| crystal | symmetry | system | theory | remark | result |
|---|---|---|---|---|---|
| indium gallium oxide (amorphous, 1 In per 1 Ga) | - | O atom (bonded to 3 In; 3.91 Å from the defect) at interstitial H (charge +1; as a hydroxyl; nearest metals Ga at 2.3 Å, Ga at 2.3 Å, Ga at 2.5 Å, Ga at 2.9 Å and In at 3.2 Å) | LAK on r2SCAN geometries | such values missed their lab check; a learned potential made the glass | ¹⁷O quadrupolar coupling constant C_Q 4.82 MHz |
| non-crystalline In–Ga–Zn oxide with [In]:[Ga]:[Zn] = 2:3:1 | - | O atom (bonded to 3 In and 1 Zn at 1.98 to 2.22 Å), pristine, quenched model 2 | LAK on r2SCAN geometries | such values missed their lab check; a learned potential made the glass | ¹⁷O quadrupolar coupling constant C_Q 1.31 MHz |
| Mo | Im3̄m | step running along the [11̄0] direction on the (110) facet, stepped (7 7 2̄) face without reconstruction, monolayer steps, 10.9 Å terrace width, 13-coordinate Mo atom counting bonds up to 3.25 Å | PBEsol | - | z − z_bulk (z along the outward normal of the vicinal surface) 0.06 Å; mean signed deviation of bond lengths from their bulk values -0.9 %; centre of the occupied d band (εd − EF) -2.68 eV |
| a-InGaZnO₄ model prepared by cooling at 270 K/ps | - | Ga atom (bonded to 4 O; 3.64 Å from the defect) at an O vacancy holding one H (charge +1; as H on metal; the missing O was bonded to 2 In and 2 Zn; nearest metals Zn at 1.7 Å, Zn at 2.0 Å, In at 2.1 Å, In at 3.0 Å and In at 3.5 Å) | LAK on r2SCAN geometries | such values missed their lab check; a learned potential made the glass | C_Q(⁷¹Ga) 10.4 MHz |
| non-crystalline In–Ga–Zn oxide with [In]:[Ga]:[Zn] = 1:1:2 | - | Zn atom (neighbours O at 1.87, 1.90 and 1.93 Å; nearest metal Ga at 2.86 Å; 1.94 Å from the defect) at an O vacancy (charge +1; the missing O was bonded to 2 In and 2 Zn; nearest metals Zn at 1.9 Å, In at 2.0 Å, In at 2.5 Å, Zn at 3.0 Å and Ga at 3.4 Å) | r2SCAN | a learned potential made the glass; this form is never the stable one in HSE06 | s-projected atomic spin population (PAW sphere) 0.006 electrons; p contribution to the atom's net spin in its projector augmented-wave (PAW) sphere 0.023 electrons; net spin of d character in the atom's projector augmented-wave sphere 0.014 electrons |
| loss of H⁺ from [WO₂(C₂O₄)(OH)(H₂O)]⁻ to give [WO₂(C₂O₄)(OH)₂]²⁻ in aqueous solution | - | ligand, in any protonation state: oxalate | ωB97M-V/SMD//B3LYP-D4 with 12 explicit outer waters | this method missed its lab check; the method's mean absolute error on like measurements is 1.6 log units; a structure keeps a stray imaginary mode | negative base-10 logarithm of the acid dissociation constant at 25 °C 3.0; standard Gibbs energy of reaction (ΔrG°) at 25 °C 17.2 kJ/mol |
| IrSi | Pnma | (001) surface, outer planes as cut: Ir/Ir/Si/Si at depths of 0.0/0.6/1.4/2.3 Å, axes: 5.6 × 3.3 × 6.3 Å | optB88-vdW//rev-vdW-DF2 | not checked against measurements | surface energy per unit area (at mid-range chemical potentials) 2.8 J m⁻² |
| product complex for the gas-phase ligand-exchange reaction MoOCl₄ + Al(CH₃)₃ → MoO(CH₃)Cl₃ + Al(CH₃)₂Cl | - | S = 0 | r2SCAN-D4//ωB97X-D3(BJ) | not checked against measurements | ΔH(298 K) relative to separated reactants -143.3 kJ/mol |
| N on O's site in amorphous Ga-Zn oxide (Ga:Zn = 1:2) | - | at an O site originally bonded to Zn at 1.95 Å, Zn at 1.97 Å, Zn at 2.00 Å, Zn at 2.02 Å | HSE06 (relaxed in HSE06) | a learned potential made the glass; not checked against measurements, and a related check on crystals missed; one site in one model | donor ionization energy (+1/0) 1.35 eV; (0/-1) level's depth below the conduction band minimum 0.70 eV; (+1/-1) level relative to the valence band maximum 1.76 eV; (+1/0) level relative to the valence band maximum 1.43 eV; acceptor ionization energy (0/-1) 2.09 eV |
| Mg-Ga compound MgGa | I4₁/a | structure optimized with r2SCAN | r2SCAN + Boltzmann transport with a constant relaxation time | this method missed its lab check on Hall coefficients for a constant mean free path | weak-field ordinary Hall coefficient at 295 K with the magnetic field along the a axis 0.065 ×10⁻¹⁰ m³/C; normal Hall coefficient at 295 K in a weak magnetic field parallel to c (negative for n-type conduction) 1.96 ×10⁻¹⁰ m³/C; direction-averaged initial slope dρ_H/dB of the ordinary Hall resistivity at 295 K (negative if electron-like) 0.696 ×10⁻¹⁰ m³/C |
| wurtzite Al0.75Sc0.25N with B on 8.33% of the cation sites | - | (0001) film at -3% biaxial strain, one quasi-random Al32Sc12B4N48 cell, lowest unconstrained path found for polarization reversal in 48 formula units | PBEsol | not checked against measurements | barrier height for polarization switching 45.4 meV per formula unit |
| gas-phase reaction Al(CH3CH(CH2)CH3)2(acac) → Al(CH3CH(CH2)CH3)(acac)(CH3) + CH3CHCH2 | - | acac: acetylacetonate | optB88-vdW//PBE0-D3(BJ) | the same calculation in ωB97M-V missed its lab check on main-group barriers | ΔH‡ at 298 K for one step 215.9 kJ/mol |
| Si–C cleavage reaction of SiF₃-CH₂SiH₃ (a cluster modeling SiC or SiCO) with HF in water | - | microsolvated by 3 extra waters, 1 mol/L etchant, associative route | ωB97M-V/C-PCM//B3LYP-D4 | this method missed its lab check | Gibbs energy of activation at 25 °C taken as the largest increase from the reactants or any preceding minimum 147.7 kJ/mol; per-bond log10 TST rate (rate in s⁻¹) for 1 M etchant at T = 25 °C -13.1 |
| a-SiO₂ with 4.1 F/nm² | - | reaction F* + aniline → NHPh* + HF, supercell area of 1.45 nm² | r2SCAN+rVV10 | not checked against measurements; one patch of a glass that a learned potential made; the slab has a lower form | reaction energy to the adsorbed products, relative to the separated reactants 0.41 eV; reaction energy from the separated reactants to the separated products 0.78 eV; reaction energy from the separated reactants to the separated products, with the surface annealed 0.66 eV; energy cost of desorbing the volatile by-product 0.37 eV |
| Σ19 (532)[-111] symmetric tilt grain boundary in fcc Rh | - | - | r2SCAN + Landauer transport | this method missed its lab check | specific resistance (resistance × area) 0.437 fΩ m²; ⟨R⟩, average electron reflection probability 50.2 %; Landauer conductance per unit area 1.150 ×10¹⁵ S/m² |
| 4H-CSi | - | V_Si–F_C pair, 4H polytype, charge +2, spin 3/2, on the hexagonal site of Si and the quasi-cubic site of C, about Cs symmetry, nucleus: C with 4 Si at 1.87 to 1.90 Å, 2.91 Å from the atom with the most spin, mean of 2 alike | HSE06 | a state with opposed spins is lower; not HSE06's ground state | A_iso(¹³C) 6.43 MHz; anisotropic ¹³C HFC A_aniso (A∥ = A_iso + 2A_aniso) 1.62 MHz; Voronoi atomic spin population ρ 0.044 electrons; s-projected spin magnetization within the atom's PAW sphere 0.003 electrons; l = 1 component of the spin population in the atom's PAW sphere 0.025 electrons |